DFT results

r²SCAN+rVV10 run on KTlC4 (No. 65) finished: magnetic moment = 0.00 μB/atom
r2SCAN run on K3Na3(NO2)Br5 (No. 2) finished: magnetic moment = 0.00 μB/atom
PBEsol run on CsPbClF2 (No. 99) finished: magnetic moment = 0.00 μB/atom
r²SCAN+rVV10 run on CuZrTaS5 (No. 11) finished: magnetic moment = 0.00 μB/atom
r2SCAN run on NiPd4GaSn2 (No. 140) finished: magnetic moment = 0.00 μB/atom
r²SCAN+rVV10 run on Na2Cd3SnAs4 (No. 8) finished: magnetic moment = 0.00 μB/atom
r²SCAN+rVV10 run on CaSn2F6 (P1) finished: magnetic moment = 0.00 μB/atom
r²SCAN+rVV10 run on ordered Hg0.25Zn0.75O (No. 5) finished: magnetic moment = 0.00 μB/atom
r²SCAN+rVV10 run on CaGa2Al (I41/amd) finished: magnetic moment = 0.00 μB/atom
r2SCAN run on Ta3O6N (No. 9) finished: magnetic moment = 0.00 μB/atom
PBE run on TiVOs2 (No. 225) finished: magnetic moment = 0.00 μB/atom
r²SCAN+rVV10 run on α-MgH2 (P42/mnm) finished: magnetic moment = 0.00 μB/atom
r2SCAN run on MgUB2O7 (No. 57) finished: magnetic moment = 0.00 μB/atom
r2SCAN run on SrCdAsH (No. 129) finished: magnetic moment = 0.00 μB/atom
vdW-DF-cx run on TlOH (No. 62) finished: magnetic moment = 0.00 μB/atom
r2SCAN run on SrZnO2 (Pnma) finished: magnetic moment = 0.00 μB/atom